Simulation summary

According to DFT (LDA), GeSiO4 in I-4 has an average volume per atom of 15 Å^3/atom.

According to DFT (r2SCAN), Mo2TaHf in Fm-3m has an electron-phonon coupling parameter of 0.746 and an electronic MFP λe (T = 300 K) of 4.654 nm.